Hg2Zn2S3Se (space group P3m1), -1.2% biaxial strain in the (11-20) plane by LDA => theoretical Eg 0.00 eV
Al2NP (space group R3m) by rVV10 => V/N 15.5 Å³/atom
SrCaSn2O6 (space group I-42m) by LAK => CBM effective mass 0.32 m_e
Ti2Ru4PtAl3 (space group R3m), -1.5% uniaxial strain along [0001] by GGA-PBE => electronic DOS in a window of about ±0.2 eV centered on the Fermi energy 0.340 states/eV per atom, elastic strain energy 2.932 meV atom⁻¹, σ_uniaxial (tensile > 0) -4.351 GPa
ordered Ge0.5Si0.5O2 (space group Cmmm), +3.38% shear strain between [001] and [100] by r²SCAN (remark: without LO-TO splitting) => ω_max(Γ) 908 cm⁻¹
ordered Zr0.5Hf0.5N (space group P4/mmm) by revTPSS (remark: doubtful: it includes the strain energy of another functional's geometry) => E_form -1.86 eV atom⁻¹
ScSr2NbO6 (space group P4/mmm) by GGA-PBEsol => D_calc 5.170 g cm⁻³, mean nearest-neighbour (NN) spacing 2.125 angstrom, cell length a 4.027 angstrom, lattice parameter c 8.100 angstrom, avg. NN distance at the Sr site (12 neighbors) 2.863 angstrom
MgFeO2 (space group R-3m), -0.8% biaxial strain in the (0001) plane by PET-OMat-S (machine-learned potential) => V/N 10.0 Å³/atom
Si6Ge5Sn (space group P3m1) by MACE-MPA-0 (machine-learned potential) => lowest q = 0 optical phonon frequency ν_opt (minus sign if imaginary) 43.01 cm⁻¹
Al3InN4 (space group I4/mmm), -1.2% uniaxial strain along [001] by r²SCAN => V/N 9.5 Å³/atom
BaPb3Al2Nb2O12 (space group I4mm) by r²SCAN => E_form -2.56 eV atom⁻¹
Pt4GeV (space group P-6m2), +1.2% biaxial strain in the (0001) plane by AM05 => magnetization M 0.17 μB/atom
LiBe2SiGe (space group P4/nmm) by r²SCAN => electronic DOS in a window of about ±0.2 eV centered on the Fermi energy 0.204 states/eV per atom
C3Si (space group P-4m2), -1% biaxial strain in the (001) plane by PET-OMAD-S (machine-learned potential) => V/N 7.8 Å³/atom
SnAsSe, nanosheet by PBE+D3(BJ) => E_form -0.02 eV atom⁻¹
Co2PtNi2 (space group R-3m), +0.8% biaxial strain in the (0001) plane by EAM (force field) => V/N 11.9 Å³/atom